Simulation summary

Compound & Space group & Method & Result \\
\hline
Cs9(CN)2I7 & C2/m & r2SCAN, harmonic & softest optical mode frequency at the Γ point (r2SCAN, negative for an unstable mode) 17 cm^-1; highest q = 0 phonon frequency from the analytic part of the r2SCAN dynamical matrix 2122 cm^-1; lowest r2SCAN vibrational frequency among modes that double the unit cell (negative for an imaginary mode) -15 cm^-1; largest-magnitude imaginary frequency in the r2SCAN phonon spectrum (shown as negative, 0 if none) -15 cm^-1; ω_max (r2SCAN) 2122 cm^-1 \\
hexagonal C9 Mo6 Re2 W1 & P-62m & r2SCAN, harmonic & softest optical mode frequency at the Γ point (r2SCAN, negative for an unstable mode) 170 cm^-1; highest q = 0 phonon frequency from the analytic part of the r2SCAN dynamical matrix 717 cm^-1; lowest r2SCAN vibrational frequency among modes that double the unit cell (negative for an imaginary mode) 97 cm^-1; largest-magnitude imaginary frequency in the r2SCAN phonon spectrum (shown as negative, 0 if none) 0 cm^-1; ω_max (r2SCAN) 740 cm^-1; average phonon frequency (r2SCAN) 437 cm^-1 \\